[optB88-vdW//rev-vdW-DF2] BHCl2/Mo(111) (remark: the same calculation in rev-vdW-DF2 missed its lab check on binding energies): ΔG_ads (harmonic approximation, 200 °C, 10 Pa) = -1.25 eV, ΔG_ads (harmonic approximation, 300 °C, 10 Pa) = -1.00 eV, ΔG_ads (harmonic approximation, 400 °C, 10 Pa) = -0.75 eV